Formula & Symmetry & Case & Method & Surface energy σ [J m-2] \\
\hline
orthorhombic Ti$_2$GaAl & No. 47 & (1 1 0) facet, 6.9 Å film & MACE-MPA-0 (machine-learned potential) & 1.53 \\
rhombohedral MgSiP$_2$ & No. 166 & (10-10) facet, 4.1 Å film & PBE & 0.66 \\